## Ba2Zn(BO3)2 (space group C2/m)
r²SCAN results
modulus of rigidity: 31.7 GPa
elastic modulus: 84.6 GPa